DFT results

Task: estimate the PBEsol on HSE06 geometries result for a complex of a nitrogen substitutional on oxygen and a nitrogen substitutional on oxygen in ferroelectric orthorhombic HfO2 (charge +3, spin 1/2, on the O site with 3 Hf at a mean 2.10 Å and the O site with 4 Hf at a mean 2.18 Å, about C1 symmetry, nucleus: Hf with 5 O at 1.96 to 2.16 Å and 2 N at 2.24 to 2.40 Å, 2.4 Å from the atom with the most spin) (remark: the electron may be partly the host's own).
Answer: net spin within the atom's Voronoi cell 0.060 electrons

Q: What does hybrid DFT (HSE06) give for phosphorus at an interstitial site in cubic BAs (No. 216) (charge state +1) (remark: from a small supercell, whose images affect the defect strongly)?
A: The minimum principal value of the onsite force-constant tensor Φ_ii of the phosphorus atom is 12.0 eV/Å², the intermediate principal on-site spring constant k_mid of phosphorus is 20.6 eV/Å² and the on-site IFC of P (stiffest axis) is 29.2 eV/Å².

Q: What does ωB97X-D3(BJ) give for the gas-phase formation of GaH3 and BH2CH3 from GaH2(CH3) and BH3 via ligand exchange?
A: The newly formed Ga–H bond distance in product 1 is 1.57 Å, the Mayer bond index for the Ga-H bond formed in the first product is 0.96, the Hirshfeld charge of Ga in the first product is 0.40 e, the length of the newly formed B–C bond in the second product is 1.56 Å, the B-C Mayer BO (bond formed, product 2) is 1.16 and the partial atomic charge of boron in the second product (Hirshfeld method) is 0.18 e.

Q: What does DD-r2SCAN give for a complex of a titanium substitutional on silicon and a phosphorus substitutional on carbon in 4H-SiC (No. 186) (most stable geometry for each charge state) (remark: not checked against measurements)?
A: The V_rel (q = 0) is 16.9 Å^3, the dE_f/dε for biaxial strain in the (001) plane, tension positive, q = 0 is -581 meV/%, the strain derivative of the defect formation energy for uniaxial stress along [100] (tensile strain positive), charge state 0, minimum over defect orientations is -237 meV/% and the rate of change of the formation energy with uniaxial-stress tensile strain along [100], q = 0, highest value over orientations is -220 meV/%.

Q: What does hybrid DFT (HSE06) give for tungsten at an interstitial site in corundum (Al2O3) (total magnetic moment 0 μB for q = 0 and 1 μB for q = -1) (remark: one charge is never the lowest (negative U))?
A: The (-/0) thermodynamic transition level above the valence band edge is 7.38 eV and the (-/0) thermodynamic transition level below the conduction band edge is 0.73 eV.

Q: What does harmonic transition-state theory on RPBE//rev-vdW-DF2 give for the elementary step *CH3CCHC(CH2)O → *CH2CCHC(CH2)O + *H on the Ni/Si-terminated (010) facet of NiSi in the cell setting with b < a < c?
A: The base-10 logarithm of the forward reaction rate constant in s⁻¹ at 200 °C is 2.4, the base-10 logarithm of the forward reaction rate constant in s⁻¹ at 300 °C is 4.2, the base-10 logarithm of the forward reaction rate constant in s⁻¹ at 400 °C is 5.4 and the log10 of the reverse rate constant in s⁻¹ at 300 °C, per site at unit coverages is 6.0.

Task: estimate the harmonic transition-state theory on optB88-vdW//rev-vdW-DF2 result for the SiH3CH3* → CH3* + SiH3* step on Si-terminated tetragonal-phase MoSi2(112) at an O pre-coverage of 12.1 nm⁻² (in-plane cell area 1.24 nm²) (remark: the same calculation in rev-vdW-DF2 missed its lab check on clean surfaces' barriers; the surface itself rearranges; the layer rearranges into a higher form than its reference, and a lower one may exist; the layer has a lower arrangement that the search missed; may include a further rebuilding of the surface; only an estimate, as no saddle converged).
Answer: log10 of the reverse rate constant in s⁻¹ at 300 °C, per site at unit coverages -4.3

Q: What does r2SCAN+rVV10 with HSE06 band edges give for a tin substitutional on lead in clausthalite (PbSe) (remark: this method missed its lab check)?
A: The only stable charge state is 0.00 e.

Task: estimate the HSE06 on r2SCAN geometries result for a Ga atom (bonded to 4 O at 1.81 to 1.86 Å) in amorphous ternary oxide containing gallium and zinc in a mole ratio of 5 to 1 (defect-free, melt-quenched sample 3) (remark: such values missed their lab check; a learned potential made the glass).
Answer: ⁷¹Ga quadrupolar coupling constant C_Q 13.1 MHz

Task: estimate the hybrid DFT (HSE06) result for As on N's site next to Sc on Ga's site in wurtzite GaN (P63mc) (charge +2, spin 1, about Cs symmetry, nucleus: As with 3 Ga at 2.39 to 2.41 Å and 1 Sc at 2.52 Å, part of the defect and with the most spin) (remark: the isotropic part lacks core polarization; in a test radical the isotropic part was over 25% off the all-electron value).
Answer: ⁷⁵As principal hyperfine coupling constant of smallest magnitude 42.1 MHz, intermediate-magnitude principal value of the ⁷⁵As hyperfine tensor 42.9 MHz and arsenic-75 hyperfine tensor eigenvalue with the largest absolute value -217 MHz

Task: estimate the DD-RSH-CAM result for a rhodium substitutional on germanium in quartz-type GeO2 (remark: not converged with the cell's size; less sure for a partly filled d or f shell; an unsure finite-size correction; the carriers may be the host's own; a charge may not be stable; the host's gap may be too wide).
Answer: (4+/5+) thermodynamic transition level above the valence band edge 1.04 eV and (4+/5+) thermodynamic transition level below the conduction band edge 7.34 eV

Q: What does r2SCAN with HSE06 band edges give for a hafnium substitutional on indium in ordered In0.5Al0.5P (No. 115) (under the most favourable growth conditions for the dopant, Δμ_Hf = -2.71 eV and Δμ_In = -0.6 eV relative to the elemental phases) (remark: the defect may not keep this charge in a larger cell; not checked against measurements)?
A: The E_form at the VBM (q = -1) is 5.00 eV and the E_form at the VBM (q = -2) is 7.75 eV.